ωB97M-V/C-PCM//B3LYP-D4 gives H3PO4-mediated Si–N bond cleavage in the Si(NH2)F2-N(SiH3)2 cluster model of SiN_x in water (explicit solvation by 3 further H2O, 1 mol dm⁻³ etchant, by an associative mechanism) (remark: this method missed its lab check) a Gibbs energy of the fourth transition state relative to the separated reactants (H transfer, 25 °C) of -15.5 kJ/mol, a Gibbs energy of the fourth intermediate relative to the separated reactants (adduct, 25 °C) of -19.1 kJ/mol, a Gibbs energy of the fifth transition state relative to the separated reactants (H transfer, 25 °C) of -4.9 kJ/mol, a Gibbs energy of the fifth intermediate relative to the separated reactants (adduct, 25 °C) of -29.7 kJ/mol, a Gibbs energy of the sixth transition state relative to the separated reactants (Si-N breaks, 25 °C) of -12.9 kJ/mol and a Gibbs energy of the product complex relative to the separated reactants (25 °C) of -45.8 kJ/mol.
LAK on r2SCAN geometries gives InGaZnO4 (R3m) with [Ta_In] = 7.7×10²⁰ cm⁻³ (6.25% of all In sites) (host crystal with unmixed Ga and Zn layers at its undoped r2SCAN lattice constants, regularly spaced neutral dopants, without spin-orbit effects) (remark: not checked against measurements) a mean energy of the Ta d level in the conduction band (above the valence band edge) of 3.75 eV, a bottom of the Ta d level in the conduction band (above the valence band edge) of 3.44 eV, a top of the Ta d level in the conduction band (above the valence band edge) of 4.01 eV, a filling of the Ta d level in the conduction band of 0.0 % and a share on Ta of the Ta d level in the conduction band of 58 %.
LAK + Boltzmann transport with a constant mean free path predicts that Pt5SiSb (P4/mmm) (r2SCAN structure) (remark: the same calculation in r2SCAN missed its lab check) has an apparent carrier density from the size of the mean Hall coefficient at 295 K of 2.60 ×10²² cm⁻³ and a Hall mobility at 295 K per nm of mean free path of 1.48 cm²/(V s).
a mean-field microkinetic model on rev-vdW-DF2 (worse than guessing on published processes) predicts that thermal atomic layer deposition of NiSi2 from Ni(CO)4 followed by SiH2Cl2 on the Si-terminated NiSi2(111) surface (doses: 10 Pa for 2 s then 100 Pa for 10 s, with 5 s purges) (remark: this model missed its lab check; growth from the precursor alone may be false; the model has no sink for the precursor's carbon, so any that stays limits growth; saturation is unsure, as dense layers rebuild the surface; unlimited, CVD-like growth from an endless supply of gas) has a net Ni growth per cycle (400 °C) of 2.2 atoms/nm² and a net Si growth per cycle (400 °C) of 4.4 atoms/nm².
HSE06-D3(BJ)//r2SCAN+rVV10 gives the reaction O-H* + acetone → O-(acetone·H)* on a-SiO2 slab with 4.1 surface OH per nm² (1.45 nm² supercell) (remark: not checked against measurements; one patch of a glass that a learned potential made; the slab has a lower form) a reaction energy (from the separated reactants to the adsorbed products, with the surface annealed) of -0.58 eV.
PBEsol on r2SCAN geometries predicts that a neutral aluminum vacancy defect in cubic NiAl (Pm-3m, no. 221) (remark: not checked against measurements; the vacancy reconstructs) has a formation energy (against bulk Al) of 2.22 eV.
ωB97X-D3(BJ) predicts that gaseous Ti(MeCp)I3 (name: triiodo(methylcyclopentadienyl)titanium) has a shortest Ti-C distance (center to ligand) of 2.311 Å, a longest Ti-C distance (center to ligand) of 2.327 Å, a Ti-I distance (center to ligand) of 2.551 Å, a smallest I-Ti-I angle of 102 degrees, a largest I-Ti-I angle of 103 degrees and a I-Ti-MeCp angle of 116 degrees.
r2SCAN+rVV10 predicts that one Ca atom on free-standing pristine monolayer 1T-HfS2 (where it lands) has a Bader charge of Ca of 1.53 e and a shortest Ca-S distance of 2.60 Å.